## trigonal Cd8S3SeTe4 in P3m1, no. 156
EV93 results
directional harmonic mean hole mass ⟨1/mh*⟩⁻¹: 0.312 m0

## monoclinic Ca2PbI6 in C2/m, no. 12
rVV10 results
remark: doubtful
directional harmonic mean hole mass ⟨1/mh*⟩⁻¹: 0.982 m0

## tetragonal AlNbO4 in I-4m2, no. 119
SCAN results
directional harmonic mean hole mass ⟨1/mh*⟩⁻¹: 2.826 m0

## monoclinic CsRbThGeS4 in P2/m, no. 10
mBEEF results
directional harmonic mean hole mass ⟨1/mh*⟩⁻¹: 0.744 m0